First-principles data

Si0.31Al0.29B0.29La0.11O0.694N0.641 glass by r²SCAN (remark: a learned potential made the glass) -> low-frequency dielectric constant 8.81
amorphous Hf60Mg40 oxynitride with 16% N by r²SCAN+rVV10 (remark: a learned potential made the glass) -> ρ 7.702 g/cc, Young's modulus E 147 GPa, mean cation coordination number 5.58, average bond distance 2.085 Å, formation energy -3.12 eV/atom
64.2HfO2·32.1ZrO2·3.6La2O3 glass by r²SCAN (remark: a learned potential made the glass) -> low-frequency dielectric constant 21.9
51.9Ta2O5·36.8Nb2O5·11.3ZrO2 glass by r²SCAN+rVV10 (remark: a learned potential made the glass) -> ρ 6.051 g/cc, Young's modulus E 80.6 GPa, mean cation coordination number 5.66, average bond distance 1.966 Å, formation energy -2.98 eV/atom
30.7Al2O3·39.2ZrO2·19.6HfO2·10.5SiO2 glass by r²SCAN (remark: a learned potential made the glass) -> low-frequency dielectric constant 14.1
amorphous As23Ge22Te42Se13 by r²SCAN with HSE06's shift (remark: a learned potential made the glass; this method failed a lab check: Tauc gap, between like materials) -> theoretical Tauc gap 0.761 eV
Ag5As6Se89 glass by r²SCAN with HSE06's shift (remark: a learned potential made the glass) -> index of refraction at 1550 nm 2.985
14.3Nb2O5·85.7TeO2 glass by r²SCAN with HSE06's shift (remark: a learned potential made the glass) -> theoretical Tauc gap 3.53 eV, index of refraction at 633 nm 2.202
84.4ZrO2·11.5TiO2·4.2La2O3 glass by r²SCAN with HSE06's shift (remark: a learned potential made the glass) -> theoretical Tauc gap 4.66 eV, index of refraction at 633 nm 2.206
As18Te67.2Se14.8 glass by r²SCAN+D3 (remark: a learned potential made the glass) -> formation energy 0.0936 eV/atom
56.2ZrO2·35.7TiO2·8.1La2O3 glass by r²SCAN (remark: a learned potential made the glass) -> low-frequency dielectric constant 24.8
glassy Fe62Co26Zr12 by r²SCAN (remark: a learned potential made the glass) -> ρ 7.783 g/cc, average atomic coordination 12.7, average bond distance 2.649 Å, formation energy 0.0235 eV/atom
Zr0.69Hf0.31O0.898N0.735 glass by r²SCAN (remark: a learned potential made the glass) -> low-frequency dielectric constant 27.6
81HfO2·19Lu2O3 glass by r²SCAN with HSE06's shift (remark: a learned potential made the glass) -> theoretical Tauc gap 5.47 eV, index of refraction at 633 nm 2.054
63.5TiO2·32.3ZrO2·4.2Ta2O5 glass by r²SCAN+rVV10 (remark: a learned potential made the glass) -> ρ 4.884 g/cc, Young's modulus E 131 GPa, mean cation coordination number 6.02, average bond distance 2.011 Å, formation energy -3.39 eV/atom
As34Sb33Te33 glass by r²SCAN with HSE06's shift (remark: a learned potential made the glass; this method failed a lab check: Tauc gap, between like materials) -> theoretical Tauc gap 0.515 eV
51.2HfO2·16.3Al2O3·32.6TiO2 glass by r²SCAN with HSE06's shift (remark: a learned potential made the glass) -> theoretical Tauc gap 4.30 eV, index of refraction at 633 nm 2.100
Si28C55H17 glass (at.%, 2.221 g/cm3) by r²SCAN+rVV10 (remark: a learned potential made the glass) -> Young's modulus E 172 GPa, average bond distance 1.807 Å, formation energy 0.292 eV/atom, hydrostatic stress (compression positive) -3.1 GPa
amorphous Ga50In27Sn23 oxide by r²SCAN+rVV10 (remark: a learned potential made the glass) -> ρ 6.136 g/cc, Young's modulus E 122 GPa, mean cation coordination number 5.25, average bond distance 2.019 Å, formation energy -1.88 eV/atom
53.8B2O3·46.2SiO2 glass by r²SCAN+rVV10 (remark: a learned potential made the glass) -> Young's modulus E 32.4 GPa, mean cation coordination number 3.30, average bond distance 1.458 Å, formation energy -2.66 eV/atom
Si24As15Sb10Se51 glass by r²SCAN (remark: a learned potential made the glass) -> low-frequency dielectric constant 8.43
38.9In2O3·40.3SnO2·20.8WO3 glass by r²SCAN+rVV10 (remark: a learned potential made the glass) -> ρ 6.716 g/cc, Young's modulus E 98.7 GPa, mean cation coordination number 5.63, average bond distance 2.086 Å, formation energy -1.87 eV/atom
Ge39As23Se38 glass by r²SCAN (remark: a learned potential made the glass) -> low-frequency dielectric constant 17.6
(HfO2)0.59(ZrO2)0.41 glass by r²SCAN (remark: a learned potential made the glass) -> low-frequency dielectric constant 20.5